Calculated properties

Q: What does r²SCAN+rVV10 give for initially bare tetragonal SrTiO3(001), SrO-ended, after adsorbing 5.0 HCl per nm² (1.21 nm² cell) (remark: a rebuilt layer, which a real surface needn't reach)?
A: The average Bader charge, before surface modification, on surface O atoms that receive 1 added H is -1.39 e, the average Bader charge on surface O atoms with 1 added H, after surface modification is -1.35 e, the mean length of the intact back bonds to Sr, Ti before the modification (surface O bonded to 1 H of the added atoms) is 2.492 Å and the mean length of the intact back bonds to Sr, Ti after the modification (surface O bonded to 1 H of the added atoms) is 2.499 Å.

Q: What does LAK on r²SCAN geometries give for an O atom (neighbours Ga at 1.86 Å (which has 5 O), Ga at 1.88 Å (5 O), Zn at 1.94 Å (4 O), Zn at 2.45 Å (4 O); 2.51 Å from the defect) at interstitial H (charge -1; as H on metal; nearest metals Zn at 1.7 Å, Ga at 1.8 Å, Zn at 3.1 Å, Zn at 3.2 Å and Ga at 3.2 Å) in a-Ga-Zn-O (cation ratio Ga:Zn = 1:1) (remark: such values missed their lab check; a learned potential made the glass; usually not the lowest form at this charge; the sign means little, as η is near 1)?
A: The ¹⁷O quadrupole coupling C_Q (eQV_zz/h) is -3.00 MHz and the ηQ is 0.94.

Q: What does r²SCAN+rVV10 give for the etch step (*Ge)SiH2F + HF(g) → *GeH + SiH2F2(g) (HF breaking the last Si-Ge back bond) on H-covered Ge(111) with one adatom bound to each topmost Ge (1.25 nm² cell) (remark: this method missed its lab check on barriers)?
A: The energy barrier from the adsorbed reactants to the transition state is 1.32 eV, the saddle-point energy relative to the separated-reactant asymptote is 1.00 eV and the transition-state energy relative to the adsorbed products is 2.29 eV.

Q: What does PBEsol give for the band of the Hf-N stretch of NH bonded to C and Hf (mixed with the skeletal bend at CH bonded to two C; bend of NH bonded to C and Hf; the higher in wavenumber of 2 such; one mode per cell) at the reacting site after the step OH* + aniline → NHPh* + H2O on hydroxylated (-111) surface of monoclinic HfO2 with 2.3 terminal OH/nm² and 2.3 bridging OH/nm² (1.3 nm² cell) (remark: not checked against measurements; the product may have lower forms)?
A: The infrared intensity I⊥ (per cell, field perpendicular to the surface plane) is 0.5 km/mol.

Q: What does DD-PBE0 give for F on O's site in amorphous In-Ga-Zn oxide (In:Ga:Zn = 5:1:3) (at an O site originally bonded to Zn at 1.99 Å, In at 2.08 Å, Zn at 2.12 Å, In at 2.19 Å) (remark: a learned potential made the glass; not checked against measurements; one site in one model; one of its charges may have a lower form; may include the glass's own relaxation)?
A: The (+1/-1) charge transition level below the CBM is -0.59 eV.

Q: What does PBE0-D3(BJ) on r²SCAN+rVV10 geometries give for the reaction Si-O + H2S → Si-SH + H-O of one molecule with one Si-O bond in SiOCN glass (H atomic fraction 11%, model stoichiometry Si40O40N18C10H14) (at one 1.61 Å bond picked as typical, with the attacked Si bonded to 2 O, 1 N and 1 C, and the leaving O to 2 Si at an angle of 152° to the bond) (remark: the same calculation in r2SCAN+rVV10 missed its lab check on reaction energies; the glass is a bond-switching model; the attacked bond doesn't fully break)?
A: The net reaction energy E_rxn (reference: molecule in vacuum and empty glass matrix, negative values favorable) is 1.87 eV.

Task: estimate the rev-vdW-DF2 result for the elementary step *CH3C(CH3)N → *CH3C(CH2)N + *H on the Ni/Si-terminated (010) facet of NiSi in the cell setting with b < a < c (remark: this method missed its lab check).
Answer: activation energy from the adsorbed reactant 0.78 eV

Q: What does RPBE-D3//r²SCAN+rVV10 give for hexafluorobutadiene adsorbed on hydroxylated wurtzite ZnO(0001), with 5.6 bridging OH per nm² (coverage 0.92 per nm², intact) (remark: not checked against measurements; the slab has an unscreened polarization field; a bond of the surface opens)?
A: The adsorbate binding energy Eb (more negative = stronger binding) is -2.15 eV.

Task: estimate the r²SCAN+rVV10 on r²SCAN geometries result for the recoil ejection of SiCl from the surface of Si0.5Ge0.5(100)-(2 × 1) with singly H-capped dimer atoms and 1.6 × 10¹⁴ cm⁻² of H replaced by Cl (kick along the outward normal to the group SiCl as a whole, which has 3 Si-Ge bonds to the surface and whose Si lies 1.94 Å below the highest atom, 1.22 nm² cell at 0 K) (remark: not checked against measurements).
Answer: unrelaxed binding energy of SiCl (cost of removal as a neutral unit, all atoms fixed) 6.07 eV

Task: estimate the PBEsol on HSE06 geometries result for Cd on In's site in bixbyite In2O3 (Ia-3) (charge +1, spin 1, on the In site with 6 O at a mean 2.19 Å, about C2 symmetry, nucleus: In with 6 O at 2.15 to 2.27 Å, 2.27 Å from the atom with the most spin, mean of 2 alike) (remark: a lower, rearranged state exists; the isotropic part lacks core polarization).
Answer: isotropic part of the ¹¹⁵In hyperfine interaction -36.0 MHz and ¹¹⁵In anisotropic HF coupling A_aniso (A∥ = A_iso + 2A_aniso) -0.47 MHz

Q: What does r2SCAN give for an O atom (bonded to 2 In and 1 Zn; 3.06 Å from the defect) at an O vacancy (charge +2; the missing O was bonded to 2 In, 1 Ga and 1 Zn; nearest metals Ga at 1.6 Å, Zn at 1.9 Å, In at 2.5 Å, In at 2.7 Å and In at 3.3 Å) in In-Ga-Zn oxide (amorphous, 2:1:2 metal atomic ratio) (remark: not checked against measurements; a learned potential made the glass; includes a lasting rearrangement of the glass; without the cell's charged background, about 0.2 eV higher per unit of positive charge; with the core hole its sign may differ)?
A: The O 1s binding energy shift without final-state effects, relative to the O average in the defect-free film is -0.29 eV and the O 1s binding energy shift in the initial-state approximation, relative to the same atom without the defect is 0.16 eV.

Q: What does PBEsol give for InAs (F-43m) (under a constant hydrostatic pressure of 4 GPa, in tension along [111], other stresses relaxed, stress and strain counted from the hydrostatic state)?
A: The σ_true at 30% tensile strain is 14.5 GPa.

Task: estimate the optB88-vdW//rev-vdW-DF2 result for the reaction Al(iPr-amd)(C2H5)2* → Al(iPr-amd)(C2H5)* + C2H5* on Al-terminated NiAl(100) (iPr-amd: N,N'-diisopropylacetamidinate) (remark: the same calculation in rev-vdW-DF2 missed its lab check; a bond is so stretched that an adsorbate may be little more than its pieces).
Answer: activation energy from the adsorbed reactant 0.34 eV

Q: What does optB88-vdW//rev-vdW-DF2 give for the reaction Al(iPr-amd)(CH3)* → Al(CH3)* + iPr-amd* on Al/Cu-terminated θ-CuAl2(101) (iPr-amd: N,N'-diisopropylacetamidinate) (remark: this method puts whole depositions too far uphill)?
A: The energy change of the surface reaction, each species adsorbed on its own is 0.49 eV.

Task: estimate the rev-vdW-DF2 result for the band of the symmetric N-H stretch of hydrogen-bonded NH2 bonded to Si (one mode per cell) at the reacting site after the step N-H* + HfCl4 → N-HfCl3* + HCl on β-Si3N4(10-10) with 4.5 NH2 and 4.5 NH per nm² (1.3 nm² cell) (remark: such values missed their lab check in r2SCAN+rVV10; the product may have lower forms).
Answer: harmonic vibrational frequency 3342 cm⁻¹

Task: estimate the r2SCAN result for a self-supporting film (orientation (010), thickness 3.89 nm) of HfSi2 (Cmcm) (26 atomic layers, both faces Si-terminated and cut 2.10 Å above the next Hf layer, 300 K, current along [100]) (remark: not checked against measurements).
Answer: ballistic-limit G/W 16.9 G₀/nm, G_ballistic/A 0.337 ×10¹⁵ S/m², ballistic conductance per unit area normalised by its bulk value 0.923 and relative conductivity σ/σ_bulk (constant-τ approximation, same τ for both) 0.797

Task: estimate the r²SCAN+rVV10 + harmonic transition-state theory on rescaled r²SCAN geometries and vibrations result for interstitial Cl diffusion in VN (P-6m2) (at rest Cl takes a site of N and pushes that atom out, in the fastest direction, along [001], under 1 bar of Cl2, as if the solution stayed dilute and no compound formed) (remark: not checked against measurements; the lowest interstitial has a host atom off its site, which may take a high barrier to reach; in the undisturbed crystal it would dissolve less, bind to vacancies much more strongly and perhaps move faster; the small cell strains the interstitial, raising its energy; the small cell strains the saddle, raising its energy; one saddle of the network is mostly a move of host atoms, with an assumed prefactor; a lower path may have been missed).
Answer: log₁₀[Φ/(atoms m⁻¹ s⁻¹)] at 100 °C -168.6, log₁₀[Φ/(atoms m⁻¹ s⁻¹)] at 400 °C -85.6 and log₁₀[Φ/(atoms m⁻¹ s⁻¹)] at 800 °C -47.0

Q: What does PBEsol + defect scattering theory give for a nearest-neighbor C_i–V_Zr pair in Al3Zr (Pm-3m) (remark: not checked against measurements)?
A: The specific residual resistivity (dilute limit) is 18.2 μΩ cm per at.%.

Task: estimate the LDA result for a bilayer of α-In2Se3-type In2Te3 (fourfold side down) sliding from AbBcA BcCaB to AbBcA CaAbC stacking (sites lettered from the bottom, anions in capitals) (remark: not checked against measurements; rough, as the gap is nearly or fully closed; a layer's own planes slip at some shifts, so it may keep its form only by symmetry).
Answer: change in the potential step ΔV = V(vacuum above) − V(vacuum below) 50.2 mV, switchable 2D polarisation (half the magnitude of the change in vertical dipole per unit area) 0.222 pC/m and peak interlayer shear stress (out of AbBcA BcCaB stacking) 612 MPa

Task: estimate the PBEsol with spin-orbit coupling result for monolayer Ga2SSe2 in the α-In2Se3 structure with atomic sequence Se–Ga–S–Ga–Se from bottom to top (relaxed from a polar start, fourfold metal below and sixfold above) (remark: not checked against measurements).
Answer: valence band maximum at the Γ point with respect to the top-surface vacuum level -6.086 eV and CBM energy vs. the upper vacuum level (at 0.96 of Γ→M) -4.837 eV

Q: What does rev-vdW-DF2 give for the band of the antisymmetric C-H stretch of CH3 bonded to N (mixed with the C-H stretch of CH3 bonded to N; the 2nd highest in wavenumber of 3 such; 7 modes per cell) at the reacting site after the step Hf(NMe2)4 → Hf(NMe2)3* + NMe2* on bare AlN(10-10) surface with no adsorbates (0.9 nm² cell) (remark: the product may have lower forms)?
A: The average length of the bonds undergoing the stretching vibration is 1.108 Å.

Task: estimate the LDA result for lithium- and phosphorus-codoped wurtzite AlN, with 16.7% and 16.7% of cation sites occupied, respectively (stress-free, one quasi-random Al32Li8P8N48 cell, uniform polarization reversal through the layered hexagonal structure) (remark: not checked against measurements).
Answer: polarization reversal barrier 163.6 meV per formula unit, energy difference between the reversed and initial states at fixed dopant positions 4.5 meV per formula unit and Psp (half the switching charge along c) 138.2 μC/cm2

Q: What does r2SCAN give for the Zn_Hf defect in HfZrO4 (P-1) (an ordered alloy)?
A: The Zn–O nearest-neighbour bond length for charge 0 is 1.99 Å, the Zn displacement from the ideal lattice site, charge state 0 is 0.20 Å, the Zn–O nearest-neighbour bond length for charge -1 is 1.98 Å and the Zn displacement from the ideal lattice site, charge state -1 is 0.17 Å.

Task: estimate the HSE06 result for the Hg_Ga defect in zinc-blende GaAs (F-43m) (in its lowest form at each charge).
Answer: change in defect formation energy at -1.5% volumetric strain under hydrostatic deformation, charge state -1, Fermi level at the VBM 66 meV, change in defect formation energy at +1.5% volumetric strain under hydrostatic deformation, charge state -1, Fermi level at the VBM -65 meV, change in defect formation energy at -2% biaxial strain in the (001) plane for charge state -1, with the Fermi level at the VBM 14 meV, change in defect formation energy at +2% biaxial strain in the (001) plane for charge state -1, with the Fermi level at the VBM -242 meV, strain-induced shift in formation energy for charge state q = -1 with EF at the valence band maximum, uniaxial stress along [110], ε = -1% -36 meV and strain-induced shift in formation energy for charge state q = -1 with EF at the valence band maximum, uniaxial stress along [110], ε = +1% -59 meV